At the r²SCAN level, the (010) surface of BaAl4O7 in Pnma (ending in BaO over Al and, on the other side, ending in Al over 2 O) shows a γ_avg of 1.36 J m⁻², an energy of filled surface states above the top of the valence band of 1.16 eV, a depth of empty surface states below the conduction band minimum of 0.15 eV and an average tensile surface stress (τ11 + τ22)/2 of -0.6 N/m.
According to r²SCAN, PtDyP (101̄0) in #187 (top layer P, then Dy and, on the other side, top layer Pt, then Dy) has a γ_avg of 1.80 J m⁻² and an average tensile surface stress (τ11 + τ22)/2 of 2.9 N/m.
According to r2SCAN+rVV10, Zr₂Te₃ (21̄1̄3) in #148 (top layer Zr, then 2 Te and, on the other side, top layer 2 Te, then Zr₃Te₂) has a γ_avg of 0.67 J m⁻² and an average tensile surface stress (τ11 + τ22)/2 of 0.2 N/m.
According to r²SCAN, Co₂₁Ge₂B₆ (111) in #225 (top layer Co, then 7 Co and, on the other side, top layer Ge, then 3 B) has a γ_avg of 2.28 J m⁻² and an average tensile surface stress (τ11 + τ22)/2 of 2.9 N/m.